Task: estimate the MEAM (force field) result for monoclinic Mn2FeCo5Ni12 (space group Pm).
Answer: mean atomic volume 11 A^3/atom

Task: estimate the r2SCAN result for orthorhombic Pt6Ni5Si (space group Cmmm).
Answer: mean atomic volume 13 A^3/atom

Task: estimate the r2SCAN result for tetragonal TaRh (space group P4/nmm).
Answer: mean atomic volume 16 A^3/atom

Q: What does vdW-DF3-opt2 give for monoclinic Sc6Zn2CS (space group C2/m)?
A: The mean atomic volume is 19 A^3/atom.

Q: What does EAM (force field) give for rhombohedral Mg3ZrCu4 (space group R-3m)?
A: The mean atomic volume is 17 A^3/atom.

Q: What does SevenNet-0+D3(BJ) (machine-learned potential) give for trigonal YAgS2 (space group P3m1)?
A: The mean atomic volume is 23 A^3/atom.

Q: What does r2SCAN+D3(BJ) give for monoclinic Ga6Te5Se (space group Cm)?
A: The mean atomic volume is 29 A^3/atom.

Q: What does PET-MAD-S 1.6 (machine-learned potential) give for rhombohedral V2GaC (space group R-3m)?
A: The mean atomic volume is 12 A^3/atom.